Q: What does an independent-particle absorption spectrum (r2SCAN+rVV10, shifted to HSE06's gap) give for HfZrBr4 in No. 187 (gap: HSE06, wavelength: 589, thickness: 500)?
A: The theoretical blueshift of the optical absorption onset from the electronic band gap is 0.81 eV, the difference in optical absorption threshold between polarizations is 0.02 eV, the α at λ = 589 nm is 21.02 per μm, the theoretical maximum solar cell efficiency for a film 500 nm thick is 12.0 %, the n(589 nm) is 4.61 and the birefringence Δn at 589 nm is 2.930.

Task: estimate the an independent-particle absorption spectrum (r2SCAN+U, shifted to HSE06's gap) result for MnFeO2 in No. 12 (gap: HSE06, wavelength: 589, thickness: 500).
Answer: theoretical blueshift of the optical absorption onset from the electronic band gap 1.40 eV, difference in optical absorption threshold between polarizations 0.43 eV, α at λ = 589 nm 0.00 per μm, theoretical maximum solar cell efficiency for a film 500 nm thick 1.8 %, n(589 nm) 2.24 and birefringence Δn at 589 nm 0.030